MACE-MPA-0 (machine-learned potential) run on Fe₃In₂B₂ (space group Cmmm) finished: shear modulus (Hill average) = 66.46 GPa, Young's modulus (Hill average) = 168.5 GPa, Poisson's ratio (Hill average) = 0.268, longitudinal speed of sound in a polycrystal = 5.067 km/s, transverse speed of sound in a polycrystal = 2.854 km/s, elastic Debye temperature = 410.9 K